an O vacancy near the interface of amorphous Al2O3 on amorphous SiO2, 1.2 Å into the amorphous Al2O3 from interface 1, at a site bonded to 3 Al by HISS (remark: one site in one model; a metastable level in HSE06; the same calculation in HSE06 missed its lab check) -> transition level above valence band of amorphous Al2O3 (+1/0) 4.18 eV